DFT results

r2SCAN meta-GGA run on MgCa4Te4S (Immm) finished: average volume per atom = 30 Å^3/atom
HSE12 run on Al6Cu2CoRu (P3m1) finished: average volume per atom = 14 Å^3/atom
r2SCAN meta-GGA run on W2NbCN2 (Amm2), -1% uniaxial strain parallel to [100] finished: average volume per atom = 10 Å^3/atom
vdW-DF2 run on HfCl2 (Fmm2) finished: average volume per atom = 23 Å^3/atom
r2SCAN meta-GGA run on ordered Ag2Sn0.5Si0.5S3 (Cm) finished: average volume per atom = 23 Å^3/atom
BEEF-vdW run on Cs2LiMnI6 (P-3m1) finished: average volume per atom = 43 Å^3/atom
DFT (PBEsol) run on CdNi7 (Fm-3m) finished: average volume per atom = 11 Å^3/atom
r2SCAN meta-GGA run on Pt4Pd4Fe (C2/m) finished: average volume per atom = 15 Å^3/atom